orthorhombic ordered Sn0.5Si1.5GeC [Cmm2] by PBEsol -> calculated electronic band gap 0.0 eV
hexagonal MoSSe [P6_3mc], +2.25% biaxial strain in (0001), no Poisson relaxation by PBE+D3(BJ) -> wavenumber of the lowest-lying optical phonon at the Brillouin zone centre (negative if imaginary) 28.85 cm-1
rhombohedral Ta2NbW2C5 [R-3m], +3% (0001) biaxial strain by PBEsol -> density of states within about 0.2 eV of the Fermi energy 0.403 states/eV per atom, strain-induced change in total energy 36.33 meV per atom, average in-plane normal stress (+ tensile, − compressive) 17.16 GPa
trigonal Ru2NiGe2Si [P3m1], at a pressure of 9 GPa by PBEsol -> ΔV/V -3.746 %
hexagonal RhCo [P-6m2] by PET-OMat-S (machine-learned potential) -> wavenumber of the lowest-lying optical phonon at the Brillouin zone centre (negative if imaginary) 162.8 cm-1
γ-Nb4N3 [I4/mmm], -0.75% (110) biaxial strain by PBE -> calculated electronic band gap 0.0 eV; vs lab value: unstrained Nb4N3 (tetragonal, I4/mmm): band gap 0 eV (a metal, no gap)
tetragonal Al3AsSb2 [P-4m2], uniaxial [001] strain of +1.5% by PBE -> unit-cell parameter a 4.273 angstrom, c-axis lattice parameter 18.44 angstrom, density 3.939 g/cm³, average nearest-neighbor distance ⟨dNN⟩ 2.611 angstrom, shortest center-to-vertex distance in the As coordination polyhedron 2.546 angstrom, longest As bond length in the first coordination shell 2.547 angstrom
hexagonal ordered Ta0.5Nb0.5Co2 [P-6m2], +1% (0001) biaxial strain by PBEsol (remark: doubtful) -> net magnetization 0.2 Bohr magnetons per atom
orthorhombic PtNiCu2Al4 [Pmm2], [001], [010] shear strain component = +6.75% by r2SCAN -> density of states within about 0.2 eV of the Fermi energy 0.245 states/eV per atom
Ga6N5P [P3m1], +2% biaxial strain in the (0001) plane by PBEsol -> unit-cell parameter a 3.339 angstrom, c-axis lattice parameter 16.13 angstrom, density 5.537 g/cm³, average nearest-neighbor distance ⟨dNN⟩ 1.984 angstrom, shortest center-to-vertex distance in the Ga coordination polyhedron 1.945 angstrom, longest Ga bond length in the first coordination shell 2.014 angstrom
trigonal EuGeN2 [P3m1], -2% (0001) biaxial strain by PET-OMat-S (machine-learned potential) -> volume per atom 16 A^3/atom
orthorhombic ordered Hf0.5Ti0.5Ge [Pmma], -0.75% (001) biaxial strain by PBE -> longest Hf bond length in the first coordination shell 2.682 angstrom, lattice strain Δd/d0 of the (001) planes 0.750 %